Simulation summary

compound, symmetry, functional, volume [Å3/atom]
MgCoAl3, "Pnma, orthorhombic", r2SCAN meta-GGA, 16.1